When the transition state of the gas-phase reaction HfCpCl3 + cyclo[OSiH2OSiH2OSiH2] → Hf(OSiH2OSiH2OSiH2(cyclo[CHCHCHCHCH]))Cl3 (singlet path; second reactant: a molecular model of a siloxane ring of three Si; surface modeled: silica) is calculated with ωB97X-D3(BJ) (remark: another of the model's groups binds in the highest saddle, which may lie too low), the Hf-Si distance (additional bond between the two reactants) is 2.93 Å, the Hf-Si Mayer bond order (additional bond between the two reactants) is 0.21, the Hf-H distance (additional bond between the two reactants) is 2.22 Å and the Hf-H Mayer bond order (additional bond between the two reactants) is 0.22.